When an N vacancy near the SiO₂/GaN interface, polar faces of GaN (5.9 Å into the GaN from interface 2 (N-face (0001̄) GaN against SiO₂), site bonded to 4 Ga) is calculated with hybrid DFT (HSE06) (remark: one site in one model), the nearest Ga–Ga spacing across the vacancy for q = 0 is 2.96 angstrom and the largest local magnetic moment by Hirshfeld analysis, on Ga, charge state 0 is 0.22 μB.